## BiRuSe (P2<sub>1</sub>/c, no. 14)
r2SCAN results
C<sub>44</sub>: 68.3 GPa
C<sub>55</sub>: 66.2 GPa
C<sub>66</sub>: 85.6 GPa
C<sub>15</sub>: 10.1 GPa
C<sub>25</sub>: -17.2 GPa
C<sub>35</sub>: -8.6 GPa

## V5Ru6Pt (Immm)
r2SCAN results
mean V Bader volume: 9.2 Å³
mean Ru Bader volume: 16.6 Å³
mean Pt Bader volume: 17.6 Å³